{"compound": "Sn₅TeS₄", "space_group": "C2/m", "method": "HSE06 + spin-orbit coupling", "intrinsic carrier concentration at 300 K [cm⁻³]": 2.2e+18, "intrinsic carrier concentration at 600 K [cm⁻³]": 8.8e+18, "intrinsic carrier concentration at 900 K [cm⁻³]": 2.1e+19}
{"compound": "Ta₂GaC MAX phase", "space_group": "P6₃/mmc", "system": "T/K = 300", "method": "r2SCAN", "50% quantile of the κL-weighted phonon frequency distribution [1/cm]": 99, "90% quantile of the κL-weighted phonon frequency distribution [1/cm]": 161}